First-principles data

According to DFT (PBEsol), YSn<sub>4</sub>Te<sub>2</sub> in P-3m1 has a ρ<sub>calc</sub> of 5.47 g/cm3, a formation energy with respect to competing phases of 97 meV atom⁻¹ and a density of states at the Fermi level of 0.03 per eV per atom.

At the r²SCAN+rVV10 level, Na<sub>2</sub>Pd<sub>5</sub>AlI<sub>2</sub>Cl<sub>2</sub> in I4/mmm shows a ρ<sub>calc</sub> of 5.84 g/cm3, a cohesive energy E<sub>c</sub> of 3.64 eV/atom and a density of states at the Fermi level of 0.801 per eV per atom.

According to r2SCAN meta-GGA, Y<sub>23</sub>ScFeSi<sub>7</sub> in P1 has an average volume per atom of 27.7 Å^3/atom.

According to r2SCAN meta-GGA, Y<sub>3</sub>BO<sub>6</sub> in Cmc2<sub>1</sub> has a calculated bandgap energy of 4.97 eV.